Simulation summary

1. monoclinic ZrO2, O-site vacancy neighboring Al incorporated on the Zr sublattice (V_O–Al_Zr), +1 charge state, on the oxygen site with 3 zirconium neighbors between 2.05 and 2.16 Å: r²SCAN Bader partial charge q on one zirconium atom lying 3.1 Å from the defect center 2.62 e, Bader partial charge q on one zirconium atom lying 3.2 Å from the defect center 2.66 e, average partial charge from Bader analysis of 2 oxygen atoms 3.3 Å away from the defect center -1.33 e, Bader partial charge q on one zirconium atom lying 3.3 Å from the defect center 2.60 e, average partial charge from Bader analysis of 2 oxygen atoms 3.6 Å away from the defect center -1.33 e, Bader partial charge q on one oxygen atom lying 3.7 Å from the defect center -1.33 e